DFT results

According to PET-OMAD-S (machine-learned potential), C3 Hf2 Zr1 (I4/mmm) has an elastic constant C44 of 119.0 GPa, a Poisson's ratio (Hill average) of 0.225, a longitudinal speed of sound in a polycrystal of 6.269 km/s, a transverse speed of sound in a polycrystal of 3.736 km/s and an elastic Debye temperature of 531.9 K. At the DFT (r2SCAN) level, C1 N2 Nb1 Ti2 (P3m1) shows a formation energy of -1.5 eV per atom.